Computed values

[RPBE] interfacial diffusion of As along the Ti-terminated Rh(111)–TiN(111) coincidence boundary, 16:13 coincidence cell, rotation angle 13.9°, TiN strained by -0.4% and -0.4% (remark: the same calculation in r2SCAN missed its lab check; an idealized interface): activation energy including any defect formation (along [-101]) = 2.52 eV, activation energy including any defect formation (along [1-21]) = 2.52 eV, activation energy in the easiest direction minus the bulk's = -0.03 eV, activation energy in the easiest direction minus the bulk's, plus the segregation energy = -0.24 eV
[RPBE] intergranular bismuth diffusion along the Σ3(111)[1-10] symmetrical tilt boundary in fcc copper (remark: the same calculation in r2SCAN missed its lab check): activation energy including any defect formation (along [1-10]) = 1.21 eV, activation energy including any defect formation (along [11-2]) = 1.21 eV, activation energy in the easiest direction minus the bulk's = -0.05 eV, activation energy in the easiest direction minus the bulk's, plus the segregation energy = -0.02 eV
[RPBE] Au diffusion within the Σ5 symmetric tilt grain boundary with (210) boundary plane and [001] tilt axis in fcc Rh (remark: the same calculation in r2SCAN missed its lab check): activation energy including any defect formation (along [001]) = 2.34 eV, activation energy including any defect formation (along [1-20]) = 2.49 eV, activation energy in the easiest direction minus the bulk's = -0.85 eV, activation energy in the easiest direction minus the bulk's, plus the segregation energy = -1.57 eV
[r2SCAN meta-GGA] Cl diffusion along the [1-100] symmetric tilt boundary with a (11-22) boundary plane in hcp Ru (remark: this method missed its lab check): activation energy including any defect formation (along [1-100]) = 3.66 eV, activation energy including any defect formation (along [11-2-3]) = 2.97 eV, activation energy in the easiest direction minus the bulk's = -1.04 eV, activation energy in the easiest direction minus the bulk's, plus the segregation energy = -1.94 eV
[r2SCAN meta-GGA] lattice diffusion of Nb in Ir (remark: this method missed its lab check): activation energy including any defect formation = 4.36 eV
[HSE06 hybrid DFT] Si self-diffusion along the Σ11 (113)[1-10] symmetric tilt grain boundary in diamond-cubic Si, with charge 0 (remark: not checked against measurements): activation energy including any defect formation (along [1-10]) = 2.97 eV, activation energy including any defect formation (along [33-2]) = 3.02 eV
[r2SCAN meta-GGA] Cu diffusion along the coincidence interface of Ru(0001) with N-terminated wurtzite AlN(000-1), 4:3 coincidence cell, rotation angle 30°, AlN strained by 0.5% and 0.5% (remark: this method missed its lab check; an idealized interface): activation energy including any defect formation (along [2-1-10]) = 2.96 eV, activation energy including any defect formation (along [01-10]) = 2.96 eV, activation energy in the easiest direction minus the bulk's = -1.78 eV, activation energy in the easiest direction minus the bulk's, plus the segregation energy = -2.42 eV
[r2SCAN meta-GGA] interfacial diffusion of Cu along the Ti-terminated Ir(111)–TiN(111) coincidence boundary, 16:13 coincidence cell, rotation angle 13.9°, TiN strained by 0.8% and 0.8% (remark: this method missed its lab check; an idealized interface; metastable, as the host can rebuild around the defect): activation energy including any defect formation (along [-101]) = 3.78 eV, activation energy including any defect formation (along [1-21]) = 3.78 eV, activation energy in the easiest direction minus the bulk's = -0.24 eV, activation energy in the easiest direction minus the bulk's, plus the segregation energy = -0.52 eV
[DFT (PBEsol)] Si GB diffusion in bcc Mo (along the Σ3(111)[1-10] STGB) (remark: the same calculation in r2SCAN missed its lab check): activation energy including any defect formation (along [1-10]) = 1.97 eV, activation energy including any defect formation (along [11-2]) = 1.97 eV, activation energy in the easiest direction minus the bulk's = -2.10 eV, activation energy in the easiest direction minus the bulk's, plus the segregation energy = -2.91 eV
[DFT (PBEsol)] Pd diffusion along the coincidence interface of Cu(111) with Si-terminated 3C-SiC(111), matched at 13:9 surface cells, rotated by 13.9°, SiC strained by -1.4% and -1.4% (remark: the same calculation in r2SCAN missed its lab check; an idealized interface): activation energy including any defect formation (along [-101]) = 1.96 eV, activation energy including any defect formation (along [1-21]) = 1.96 eV, activation energy in the easiest direction minus the bulk's = -0.25 eV, activation energy in the easiest direction minus the bulk's, plus the segregation energy = -0.50 eV
[DFT (PBEsol)] zirconium diffusion along the CSL heterointerface of Cu(111) and N-terminated TaN(0001) in the WC structure, 4:3 coincidence cell, rotation angle 30°, TaN strained by -0.6% and -0.6% (remark: the same calculation in r2SCAN missed its lab check; an idealized interface; may depend on the cell's width): activation energy including any defect formation (along [-101]) = 1.53 eV, activation energy including any defect formation (along [1-21]) = 1.53 eV, activation energy in the easiest direction minus the bulk's = -0.15 eV, activation energy in the easiest direction minus the bulk's, plus the segregation energy = -3.15 eV